Computed values

With B2GP-PLYP-D3(BJ)//ωB97X-D3(BJ), we obtain for gaseous CCl3O (name: trichloromethoxy radical) (remark: not checked against measurements) a vertical ionization energy of 11.52 eV, an adiabatic ionization potential (cation consists of loosely bound fragments) of 8.09 eV, a vertical electron affinity of 3.80 eV and a vertical detachment energy of the anion of 5.68 eV. Calculations on gaseous As(tBu) (name: (tert-butyl)arsenic) with B2GP-PLYP-D3(BJ)//ωB97X-D3(BJ) (remark: not checked against measurements) yield a vertical ionization energy of 8.31 eV, an IP_ad (cation rearranges during geometry optimization) of 7.82 eV, a vertical electron affinity of 0.76 eV, an adiabatic electron affinity of 0.85 eV and a vertical detachment energy of the anion of 0.84 eV. Calculations on gaseous RuF(OH) (name: fluoro(hydroxo)ruthenium) with PBE0-D3(BJ)//ωB97X-D3(BJ) (remark: not checked against measurements) yield a vertical ionization energy of 9.77 eV, a vertical electron affinity of 1.48 eV, an adiabatic electron affinity of 1.59 eV and a vertical detachment energy of the anion of 1.72 eV. Calculations on gaseous Rh(allyl)2 (name: bis(allyl)rhodium) with B2GP-PLYP-D3(BJ)//ωB97X-D3(BJ) (remark: not checked against measurements) yield a vertical ionization energy of 7.38 eV, an IE_ad of 6.09 eV, a vertical electron affinity of 1.43 eV, an adiabatic electron affinity of 1.72 eV and a vertical detachment energy of the anion of 1.84 eV. With PBE0-D3(BJ)//ωB97X-D3(BJ), we obtain for gaseous Hf(CH2SiMe3)Cl3 (name: trichloro(trimethylsilylmethyl)hafnium) (remark: not checked against measurements) a vertical ionization energy of 9.53 eV, an IP_ad (cation rearranges during geometry optimization) of 8.83 eV, a vertical electron affinity of 0.23 eV, an adiabatic electron affinity of 0.79 eV and a vertical detachment energy of the anion of 1.90 eV. With r²SCAN-D4//ωB97X-D3(BJ), we obtain for gaseous AlMe(OSiMe3) (name: methyl(trimethylsiloxo)aluminium) (remark: not checked against measurements) a vertical ionization energy of 7.23 eV, an IP_ad (cation rearranges during geometry optimization) of 6.20 eV, a vertical electron affinity of 0.67 eV, an adiabatic electron affinity of 0.97 eV and a vertical detachment energy of the anion of 1.33 eV. With CCSD(T)//ωB97X-D3(BJ), we obtain for gaseous Si(SiH3)F (name: fluoro(silyl)silicon) a vertical ionization energy of 8.68 eV and an IE_ad of 8.28 eV. With B2GP-PLYP-D3(BJ)//ωB97X-D3(BJ), we obtain for gaseous MnS2 (name: manganese disulfide) (remark: not checked against measurements) a vertical ionization energy of 9.11 eV, an IP_ad (cation rearranges during geometry optimization) of 8.15 eV, a vertical electron affinity of 3.07 eV, an adiabatic electron affinity of 3.00 eV and a vertical detachment energy of the anion of 3.07 eV.